First-principles data

A surface Mo atom (bonded to 10 Mo, and to 2 C and Mg of the adsorbate; 0.2 Å above the adsorbate-free surface's top heavy atom; one of 2 alike) beside intact adsorbed MgCp2 on bare Mo(110) (coverage 0.89 per nm²) was studied in PBEsol ΔSCF on r2SCAN+rVV10 geometries (remark: its lab check passed, but had no case like this; partly dissociated, with a bond stretched by over 18%), where its Mo 3d5/2 BE (vs. E$_F$, one-point calibration to experiment) equals 227.77 eV and its Mo 3d5/2 relative binding energy (substrate line set to zero) equals -0.13 eV.